Simulation summary

According to TASK, O interstitial near the o-HfO2(100)/a-SiO2 interface (interface 1, 0.5 Å into a-SiO2, bonds to 1 Hf + 1 O (q = +1) and to 1 Hf + 1 Si (q = -2)) (remark: one site in one model; a metastable level in HSE06; the same calculation in HSE06 missed its lab check) has a (+1/0) charge transition level above the VBM of orthorhombic HfO2 of 1.37 eV, a (0/-1) charge transition level above the VBM of orthorhombic HfO2 of 1.74 eV and a (-1/-2) charge transition level above the VBM of orthorhombic HfO2 of 0.61 eV.